DFT results

DFT (PBEsol) gives the (100) surface plane of tetragonal BaNiSi in P4/nmm (thickness t = 12.0 Å) a N(E) within ~0.2 eV of E_F of 0.801 states/eV per atom.

HSE06 hybrid DFT gives a neutral Ga vacancy defect (site 2 of 4) in triclinic Al2AsGa4Sb5 in P1 (36-atom cell, chemical potentials of the pure elements) (remark: doubtful: it includes the strain energy of another functional's geometry) a defect formation energy of 3.36 eV.